the reaction Si2H6* → SiH3SiH2* + H* on Si-terminated CoSi2(111) precovered with 5.4 Co per nm², 1.12 nm² cell | harmonic transition-state theory on RPBE//rev-vdW-DF2 (remark: no saddle was found on the path; may be too fast, as any rise to the separated fragments isn't counted; a reactant or product has no intact minimum) | log10 of the backward rate constant in s⁻¹ (300 °C, per site at unit coverages): 8.0
cubic silicon carbide (SiC) (#216), substitutional O on the C site at the (111) intrinsic stacking fault, charge state 0, relative to its bulk site | PBEsol on rescaled r²SCAN geometries (VASP) (remark: not checked against measurements; the charge may not stay on the guest; a lower structure may be missing) | site energy (0.3 Å from the fault's middle towards the anion face, in hexagonal stacking): 0.740 eV | site energy (2.2 Å from the fault's middle towards the cation face, in hexagonal stacking): 0.545 eV | site energy (4.7 Å from the fault's middle towards the cation face, in cubic stacking): 0.251 eV
monoclinic HfO2 (P21/c), La on Hf's site next to interstitial Li, charge 0, atom: Li with 4 O at 1.82 to 1.99 Å and 4 Hf at 2.50 to 2.82 Å, part of the defect | PBEsol ΔSCF on r²SCAN geometries (remark: such values missed their lab check, which had only other elements) | core-level Li 1s binding-energy shift (relative to Li on Hf's site at charge -3): 0.69 eV
cubic nickel disilicide (NiSi2) (#225), point defect Ta_i | RPBE on r²SCAN geometries (remark: not checked against measurements) | solution energy (against bulk Ta): 0.38 eV
C dangling bond with three Si neighbors and an added O atom near the polar 4H-SiC/SiO2 interface, at a depth of 1.0 Å in 4H-SiC, measured from interface 2 between its C face (000-1) and SiO2 | HISS (remark: one site in one model; the site was built around H, so may be tight; a lower structure may be missing; not checked against measurements) | passivation reaction energy (negative if exothermic) exchanging atoms with O2 molecules (Fermi level at mid-gap of 4H-SiC): -0.92 eV | passivation reaction energy (negative if exothermic) from H2O, releasing H2 (Fermi level at mid-gap of 4H-SiC): 1.83 eV
layered hexagonal (held flat) GaN with Li on 12.5% of the cation sites and Si on 25% of the cation sites, stress-free, one quasi-random Ga30Si12Li6N48 cell | r²SCAN (remark: not checked against measurements) | lattice constant a: 3.291 Å | lattice constant c: 4.484 Å
the gas-phase dissociative ionization e⁻ + W(NtBu)(NMe2) → W(NtBu) + NMe2⁺ (rearranged) + 2 e⁻ | r²SCAN-D4//ωB97X-D3(BJ) (remark: not checked against measurements; a ground state's spin is unsure) | thermochemical threshold energy at 0 K: 9.65 eV
2H-phase MoS2 (P63/mmc) with 1.56% P-for-S substitution (dopant concentration 5.8×10²⁰ cm⁻³), bulk layered host at its undoped r2SCAN+rVV10 lattice constants, regularly spaced neutral dopants, without spin-orbit effects | HSE06 on r²SCAN+rVV10 geometries (remark: not checked against measurements) | Fermi level below the valence band edge: 0.313 eV | Fermi level below the conduction band edge: 1.693 eV
HF-mediated Si–O bond scission in the SiO2 model cluster SiF3-OSi(OH)3 in water, 2 additional explicit water molecules, 1 M etchant, associative mechanism | ωB97M-V/SMD//B3LYP-D4 (remark: this method missed its lab check) | Gibbs energy barrier at 25 °C (largest rise from the reactants or any minimum reached first): 38.4 kJ/mol | log10 of the Eyring rate per bond in s⁻¹ (25 °C, 1 mol/L of etchant): 6.1 | log10 of the second-order Eyring rate constant per bond in L mol⁻¹ s⁻¹ (25 °C, dilute limit): 6.1
RuO2 (P42/mnm), interstitial F, most stable site, F next to 3 Ru and 4 O, host O displaced off the lattice sites | r²SCAN (remark: run without spin, though r2SCAN would give the crystal moments) | vibrational energy ħω of F in the fixed host (lowest of three modes): 31 meV | vibrational energy ħω of F in the fixed host (middle of three modes): 53 meV | vibrational energy ħω of F in the fixed host (highest of three modes): 63 meV
bilayer of GaSe-type In2SSe (S-In-In-Se from the bottom) on InSe in AbbA CbbC stacking, registry given bottom first, anions in caps, strained to a shared lattice constant a | HSE06-D3(BJ) on r²SCAN+rVV10 geometries (remark: not checked against measurements) | electrostatic potential step (vacuum above minus below): 156.6 mV
w-aluminum nitride, (C_N–Y_Al) defect complex, charge 0, spin 1/2, about C3v symmetry, nucleus: Y with 4 N at 2.16 to 2.98 Å and 1 C at 2.22 Å, part of the defect, 2.22 Å from the atom with the most spin | PBEsol on HSE06 geometries (remark: the isotropic part lacks core polarization) | isotropic ⁸⁹Y hyperfine coupling a: -115 MHz | axial ⁸⁹Y hyperfine coupling b (A∥ = a + 2b): -12.4 MHz